Simulation summary

Crystal	Space group	Functional	Result
rhombohedral Os$_{3}$MnZr$_{2}$	#166	DFT-r2SCAN	unscreened plasma energy of free electrons 3.45 eV; least unscreened plasma energy over polarisations 3.34 eV; lowest plasmon 16.20 eV; sunlight absorbed by an opaque piece 37 %; daylight through a 10 nm film 14 %; width of hyperbolic range 0.00 eV
HfNiPdIn	F-43m	DFT-r2SCAN	unscreened plasma energy of free electrons 4.45 eV; lowest plasmon 13.60 eV; sunlight absorbed by an opaque piece 45 %; daylight through a 10 nm film 38 %; mean interband ε2 from 800 to 2500 nm 31
rhombohedral AlZn$_{2}$Au$_{4}$Mg	#166	DFT-r2SCAN	unscreened plasma energy of free electrons 8.53 eV; least unscreened plasma energy over polarisations 8.17 eV; lowest plasmon 15.16 eV; plasmonic quality −ε1/ε2 at 633 nm 0.73; sunlight absorbed by an opaque piece 20 %; daylight through a 10 nm film 16 %
tetragonal Ag$_{4}$Hf	#87	DFT-r2SCAN	unscreened plasma energy of free electrons 3.56 eV; least unscreened plasma energy over polarisations 3.26 eV; lowest plasmon 9.97 eV; plasmonic quality −ε1/ε2 at 633 nm 0.27; sunlight absorbed by an opaque piece 42 %; daylight through a 10 nm film 24 %
URhAl	P-62m	DFT-r2SCAN	unscreened plasma energy of free electrons 1.32 eV; lowest plasmon 15.10 eV; sunlight absorbed by an opaque piece 43 %; daylight through a 10 nm film 21 %; mean interband ε2 from 800 to 2500 nm 45
tetragonal Rh$_{3}$As$_{2}$	#115	DFT-r2SCAN	unscreened plasma energy of free electrons 3.68 eV; least unscreened plasma energy over polarisations 3.55 eV; lowest plasmon 20.35 eV; sunlight absorbed by an opaque piece 46 %; daylight through a 10 nm film 17 %; width of hyperbolic range 0.00 eV
tetragonal Ga$_{2}$Ir$_{2}$Mg	#127	DFT-r2SCAN	unscreened plasma energy of free electrons 4.96 eV; lowest plasmon 19.75 eV; plasmonic quality −ε1/ε2 at 633 nm 0.01; sunlight absorbed by an opaque piece 45 %; daylight through a 10 nm film 28 %; width of hyperbolic range 0.00 eV
orthorhombic ZnCu$_{5}$	#65	DFT-r2SCAN	unscreened plasma energy of free electrons 8.99 eV; least unscreened plasma energy over polarisations 8.80 eV; lowest plasmon 10.42 eV; plasmonic quality −ε1/ε2 at 633 nm 3.3; sunlight absorbed by an opaque piece 17 %; daylight through a 10 nm film 47 %
LaMg2Zn2Ga2	R-3m	DFT-r2SCAN	unscreened plasma energy of free electrons 3.88 eV; least unscreened plasma energy over polarisations 3.05 eV; lowest plasmon 12.89 eV; sunlight absorbed by an opaque piece 44 %; daylight through a 10 nm film 15 %; width of hyperbolic range 0.00 eV
tetragonal InAu$_{2}$Ni$_{2}$	#127	DFT-r2SCAN	unscreened plasma energy of free electrons 3.99 eV; least unscreened plasma energy over polarisations 3.81 eV; lowest plasmon 10.86 eV; plasmonic quality −ε1/ε2 at 633 nm 0.15; sunlight absorbed by an opaque piece 41 %; daylight through a 10 nm film 25 %
trigonal CdAg$_{2}$K$_{3}$Cl$_{9}$	#164	r2SCAN+rVV10	unscreened plasma energy of free electrons 1.73 eV; least unscreened plasma energy over polarisations 1.47 eV; lowest plasmon 1.95 eV; width of clear window above plasmon 3.09 eV; sunlight absorbed by an opaque piece 66 %; daylight through a 10 nm film 94 %
tetragonal Zr$_{2}$As$_{3}$Se	#99	DFT-r2SCAN	unscreened plasma energy of free electrons 4.80 eV; least unscreened plasma energy over polarisations 1.23 eV; lowest plasmon 18.98 eV; sunlight absorbed by an opaque piece 47 %; daylight through a 10 nm film 21 %; width of hyperbolic range 0.57 eV
tetragonal Sn$_{3}$InSc$_{2}$	#141	DFT-r2SCAN	unscreened plasma energy of free electrons 4.34 eV; least unscreened plasma energy over polarisations 2.74 eV; lowest plasmon 13.96 eV; plasmonic quality −ε1/ε2 at 633 nm 0.18; sunlight absorbed by an opaque piece 36 %; daylight through a 10 nm film 20 %
orthorhombic RhRu$_{2}$LaB$_{2}$	#65	DFT-r2SCAN	unscreened plasma energy of free electrons 4.33 eV; least unscreened plasma energy over polarisations 3.67 eV; lowest plasmon 13.52 eV; sunlight absorbed by an opaque piece 46 %; daylight through a 10 nm film 29 %; width of hyperbolic range 0.00 eV
NbVW4	P4/mmm	DFT-r2SCAN	unscreened plasma energy of free electrons 6.62 eV; least unscreened plasma energy over polarisations 5.97 eV; lowest plasmon 15.28 eV; plasmonic quality −ε1/ε2 at 633 nm 0.05; sunlight absorbed by an opaque piece 36 %; daylight through a 10 nm film 19 %
orthorhombic AuAg$_{3}$Mg	#63	DFT-r2SCAN	unscreened plasma energy of free electrons 7.11 eV; least unscreened plasma energy over polarisations 6.69 eV; plasmonic quality −ε1/ε2 at 633 nm 4.7; sunlight absorbed by an opaque piece 14 %; daylight through a 10 nm film 51 %; width of hyperbolic range 0.00 eV
trigonal Ni$_{3}$CrSb$_{4}$	#164	DFT-r2SCAN	unscreened plasma energy of free electrons 4.80 eV; least unscreened plasma energy over polarisations 3.94 eV; lowest plasmon 16.94 eV; plasmonic quality −ε1/ε2 at 633 nm 0.21; sunlight absorbed by an opaque piece 40 %; daylight through a 10 nm film 30 %
Zr3GaC2	P63/mmc	DFT-r2SCAN	unscreened plasma energy of free electrons 3.70 eV; least unscreened plasma energy over polarisations 1.87 eV; sunlight absorbed by an opaque piece 49 %; daylight through a 10 nm film 26 %; mean interband ε2 from 800 to 2500 nm 23
hexagonal GaInTi$_{4}$C$_{2}$	#187	DFT-r2SCAN	unscreened plasma energy of free electrons 3.71 eV; least unscreened plasma energy over polarisations 1.69 eV; lowest plasmon 15.69 eV; sunlight absorbed by an opaque piece 48 %; daylight through a 10 nm film 22 %; width of hyperbolic range 0.00 eV
rhombohedral Au$_{6}$PdBa$_{2}$Si	#166	DFT-r2SCAN	unscreened plasma energy of free electrons 3.90 eV; least unscreened plasma energy over polarisations 3.17 eV; plasmonic quality −ε1/ε2 at 633 nm 0.09; sunlight absorbed by an opaque piece 44 %; daylight through a 10 nm film 35 %; width of hyperbolic range 0.00 eV
tetragonal Ga$_{2}$Nb	#141	DFT-r2SCAN	unscreened plasma energy of free electrons 2.54 eV; least unscreened plasma energy over polarisations 1.84 eV; lowest plasmon 17.45 eV; plasmonic quality −ε1/ε2 at 633 nm 0.02; sunlight absorbed by an opaque piece 45 %; daylight through a 10 nm film 25 %
tetragonal Au$_{4}$Cu$_{4}$Ge	#139	DFT-r2SCAN	unscreened plasma energy of free electrons 6.77 eV; least unscreened plasma energy over polarisations 6.18 eV; plasmonic quality −ε1/ε2 at 633 nm 1.3; sunlight absorbed by an opaque piece 23 %; daylight through a 10 nm film 32 %; width of hyperbolic range 0.00 eV
orthorhombic TiGe	#63	DFT-r2SCAN	unscreened plasma energy of free electrons 2.87 eV; least unscreened plasma energy over polarisations 2.75 eV; lowest plasmon 18.47 eV; plasmonic quality −ε1/ε2 at 633 nm 0.01; sunlight absorbed by an opaque piece 47 %; daylight through a 10 nm film 30 %
orthorhombic Zn$_{3}$Au$_{2}$Cu	#65	DFT-r2SCAN	unscreened plasma energy of free electrons 8.70 eV; least unscreened plasma energy over polarisations 8.59 eV; plasmonic quality −ε1/ε2 at 633 nm 1.3; sunlight absorbed by an opaque piece 19 %; daylight through a 10 nm film 31 %; width of hyperbolic range 0.00 eV
cubic Zn$_{11}$Co$_{2}$	#217	DFT-r2SCAN	unscreened plasma energy of free electrons 3.56 eV; lowest plasmon 13.28 eV; sunlight absorbed by an opaque piece 40 %; daylight through a 10 nm film 13 %; mean interband ε2 from 800 to 2500 nm 32
tetragonal Hg$_{2}$ZrMg	#123	DFT-r2SCAN	unscreened plasma energy of free electrons 5.50 eV; least unscreened plasma energy over polarisations 4.98 eV; lowest plasmon 12.84 eV; sunlight absorbed by an opaque piece 39 %; daylight through a 10 nm film 19 %; width of hyperbolic range 0.00 eV
orthorhombic Pt$_{2}$Rh$_{2}$Zr$_{7}$	#44	DFT-r2SCAN	unscreened plasma energy of free electrons 2.39 eV; least unscreened plasma energy over polarisations 1.54 eV; lowest plasmon 13.99 eV; plasmonic quality −ε1/ε2 at 633 nm 0.14; sunlight absorbed by an opaque piece 40 %; daylight through a 10 nm film 24 %
cubic MnFe$_{2}$Sb	#225	DFT-r2SCAN	unscreened plasma energy of free electrons 3.55 eV; lowest plasmon 19.47 eV; sunlight absorbed by an opaque piece 46 %; daylight through a 10 nm film 22 %; mean interband ε2 from 800 to 2500 nm 28
hexagonal AlCuTm	#189	DFT-r2SCAN	unscreened plasma energy of free electrons 4.19 eV; least unscreened plasma energy over polarisations 3.84 eV; lowest plasmon 14.75 eV; plasmonic quality −ε1/ε2 at 633 nm 0.11; sunlight absorbed by an opaque piece 41 %; daylight through a 10 nm film 24 %
Hf5Ga2Bi	I4/mcm	DFT-r2SCAN	unscreened plasma energy of free electrons 2.85 eV; least unscreened plasma energy over polarisations 2.38 eV; lowest plasmon 17.18 eV; sunlight absorbed by an opaque piece 48 %; daylight through a 10 nm film 30 %; width of hyperbolic range 0.00 eV
tetragonal ZnAu$_{6}$Pt	#139	DFT-r2SCAN	unscreened plasma energy of free electrons 6.90 eV; least unscreened plasma energy over polarisations 6.79 eV; plasmonic quality −ε1/ε2 at 633 nm 0.50; sunlight absorbed by an opaque piece 30 %; daylight through a 10 nm film 32 %; width of hyperbolic range 0.00 eV
Nb2RuSi2	C2/m	DFT-r2SCAN	unscreened plasma energy of free electrons 2.61 eV; least unscreened plasma energy over polarisations 2.50 eV; lowest plasmon 21.05 eV; sunlight absorbed by an opaque piece 43 %; daylight through a 10 nm film 17 %; width of hyperbolic range 0.00 eV